Calculated properties

PET-OMat-S (machine-learned potential) run on intermetallic Ti5Ta (#189), (10-10) slab, 4.3 Å thick layer finished: surface energy = 1.65 J/m2
LDA run on intermetallic CrIr2Rh (#40), (100) slab, 8.5 Å thick layer (remark: doubtful: it includes the strain energy of another functional's geometry) finished: surface energy = 3.04 J/m2
PET-OMat-S (machine-learned potential) run on intermetallic Pt4Sn (#87), (100) slab, 9.4 Å thick layer finished: surface energy = 1.27 J/m2
r2SCAN run on intermetallic Ba3Sc2Bi4 (#12), (010) slab, 9.9 Å thick layer finished: surface energy = 0.65 J/m2
PBEsol run on CdHg2Zn2Te5 (C2), (100) surface, 15.0 Å film finished: surface energy = 0.46 J/m2
vdW-DF run on intermetallic Sc3Ru2Ir (#164), (10-10) slab, 7.8 Å thick layer (remark: doubtful: it includes the strain energy of another functional's geometry) finished: surface energy = 2.14 J/m2
PET-OMAD-S (machine-learned potential) run on gold gallium antimonide (Au8Ga2Sb) (#12), (110) slab, 3.7 Å thick layer finished: surface energy = 0.87 J/m2
PET-MAD-S 1.6 (machine-learned potential) run on titanium rhodium antimonide (Ti5RhSb2) (#140), (101) slab, 11.5 Å thick layer finished: surface energy = 1.68 J/m2
r2SCAN run on RuNi2Cu2 (R-3m), (10-11) surface, 8.8 Å film finished: surface energy = 2.35 J/m2
SevenNet-l3i5 (machine-learned potential) run on MgHf2Ni4Al (P-3m1), (10-10) surface, 7.1 Å film finished: surface energy = 1.98 J/m2
HSE06 run on ScInN2 (Pmc21), (010) surface, 18.3 Å film finished: surface energy = 1.39 J/m2
PET-OMAD-S+D3(BJ) (machine-learned potential) run on AlB2P2As (I-4m2), (100) surface, 8.6 Å film finished: surface energy = 1.61 J/m2
vdW-DF-C09 run on gallium orthovanadate (#63), (110) slab, 9.2 Å thick layer (remark: doubtful: it includes the strain energy of another functional's geometry) finished: surface energy = 2.25 J/m2
PET-OMAD-S (machine-learned potential) run on ordered Ba0.5Ca0.5As (#187), (11-20) slab, 9.4 Å thick layer finished: surface energy = 0.69 J/m2
HISS run on yttrium niobium nitride (YNbN2) (#194), (11-20) slab, 4.7 Å thick layer (remark: doubtful: it includes the strain energy of another functional's geometry) finished: surface energy = 2.51 J/m2
PET-OMat-S (machine-learned potential) run on beta-MoB (Cmcm), (100) surface, 9.4 Å film finished: surface energy = 3.44 J/m2